Calculated properties

rev-vdW-DF2//r2SCAN+rVV10 predicts that the etch step (*NH)Si(CH3)3 + HF(g) + H2O(g) → *NH2 + H2O(g) + SiF(CH3)3(g) (HF breaking the last Si-N back bond, with H2O as the proton's relay) on α-cristobalite SiO2(101) slab terminated by 4.9 single Si–OH groups per nm² of surface (cell area 1.63 nm²) (remark: r2SCAN+rVV10 missed its lab check on barriers) has an activation energy from the adsorbed state of 0.88 eV, a transition-state energy relative to the separated reactants of -0.64 eV and an energy barrier for the back reaction from the adsorbed product complex of 0.88 eV.
RPBE//r2SCAN+rVV10 predicts that the reaction SiH3CH3(g) → SiH3* + CH3* (dissociative adsorption; SiH3 goes to the Ge rest atom and CH3 to the Ge adatom) at an adatom and the nearest rest atom (bare Ge and bare Ge) on 2×2 adatom structure of clean Ge(111) (1.66 nm² supercell) (remark: r2SCAN+rVV10 missed its lab check on barriers) has an activation energy from the adsorbed state of 1.74 eV, a transition-state energy relative to the separated reactants of 1.93 eV, a reverse barrier of 2.09 eV and an effective energy barrier (largest climb from any state to any later state on the path) of 1.93 eV.